First-principles data

SrCF (C2/m, No. 12) was studied in PET-MAD-S 1.6 (machine-learned potential), where its shear modulus (Hill average) equals 19.80 GPa, its Young's modulus (Hill average) equals 53.38 GPa, its Poisson's ratio (Hill average) equals 0.348, its longitudinal speed of sound in a polycrystal equals 4.780 km/s, its transverse speed of sound in a polycrystal equals 2.310 km/s and its elastic Debye temperature equals 296.6 K. Within PET-OMat-S (machine-learned potential), PbMn2Cl6 (P-31m, No. 162) is found to have a shear modulus (Hill average) of 12.57 GPa, a Young's modulus (Hill average) of 33.61 GPa, an elastic constant C11 of 54.96 GPa, an elastic constant C12 of 28.64 GPa, an elastic constant C13 of 25.81 GPa and an elastic constant C33 of 41.79 GPa. Within SevenNet-l3i5 (machine-learned potential), L12 Ni3Pt (Pm-3m, No. 221) is found to have a shear modulus (Hill average) of 76.64 GPa, a Young's modulus (Hill average) of 205.2 GPa, an elastic constant C11 of 279.5 GPa, an elastic constant C12 of 178.8 GPa, an elastic constant C44 of 101.6 GPa and a Poisson's ratio (Hill average) of 0.339. Within MACE-MPA-0 (machine-learned potential), Ta3ZrW2C3 (P3m1, No. 156) (remark: doubtful: the cell is unstable against strain in DFT) is found to have a shear modulus (Hill average) of 88.99 GPa, a Young's modulus (Hill average) of 238.8 GPa, an elastic constant C11 of 434.2 GPa, an elastic constant C12 of 165.0 GPa, an elastic constant C13 of 163.7 GPa and an elastic constant C33 of 407.6 GPa. Within r2SCAN, In3PAs2 (P-3m1, No. 164) is found to have a shear modulus (Hill average) of 34.65 GPa, a Young's modulus (Hill average) of 90.27 GPa, an elastic constant C11 of 122.2 GPa, an elastic constant C12 of 50.44 GPa, an elastic constant C13 of 57.51 GPa and an elastic constant C33 of 110.8 GPa. Within PET-MAD-S 1.6 (machine-learned potential), YScSb (P4/nmm, No. 129) is found to have a shear modulus (Hill average) of 41.08 GPa, a Young's modulus (Hill average) of 102.3 GPa, an elastic constant C11 of 106.3 GPa, an elastic constant C12 of 58.44 GPa, an elastic constant C13 of 30.77 GPa and an elastic constant C33 of 149.5 GPa. Within PET-OMat-S (machine-learned potential), V2ZrPd4Ge2Si2 (Immm, No. 71) is found to have a shear modulus (Hill average) of 41.77 GPa, a Young's modulus (Hill average) of 113.5 GPa, a Poisson's ratio (Hill average) of 0.358, a longitudinal speed of sound in a polycrystal of 4.879 km/s, a transverse speed of sound in a polycrystal of 2.292 km/s and an elastic Debye temperature of 307.6 K. Pd4AgGa (Cmmm) was studied in MACE-MPA-0 (machine-learned potential), where its shear modulus (Hill average) equals 43.54 GPa, its Young's modulus (Hill average) equals 118.6 GPa, its Poisson's ratio (Hill average) equals 0.362, its longitudinal speed of sound in a polycrystal equals 4.334 km/s, its transverse speed of sound in a polycrystal equals 2.015 km/s and its elastic Debye temperature equals 270.6 K. Within LDA, SrPdF6 (R-3, No. 148) is found to have a shear modulus (Hill average) of 10.63 GPa, a Young's modulus (Hill average) of 29.79 GPa, an elastic constant C11 of 69.25 GPa, an elastic constant C12 of 45.40 GPa and an elastic constant C13 of 38.95 GPa. Within SevenNet-l3i5 (machine-learned potential), Sr2Ti2O5 (P4/mmm) is found to have a shear modulus (Hill average) of 64.44 GPa, a Young's modulus (Hill average) of 163.1 GPa, an elastic constant C11 of 265.8 GPa, an elastic constant C12 of 126.2 GPa, an elastic constant C13 of 59.23 GPa and an elastic constant C33 of 126.9 GPa. RbKZnTe (F-43m, No. 216) was studied in PET-MAD-S 1.6 (machine-learned potential), where its shear modulus (Hill average) equals 8.38 GPa, its Young's modulus (Hill average) equals 21.35 GPa, its elastic constant C11 equals 23.68 GPa, its elastic constant C12 equals 11.78 GPa, its elastic constant C44 equals 10.54 GPa and its Poisson's ratio (Hill average) equals 0.274. Cs2NaInCl6 (Fm-3m) was studied in r2SCAN, where its shear modulus (Hill average) equals 13.26 GPa, its Young's modulus (Hill average) equals 33.28 GPa, its elastic constant C11 equals 43.56 GPa, its elastic constant C12 equals 12.10 GPa and its elastic constant C44 equals 11.83 GPa.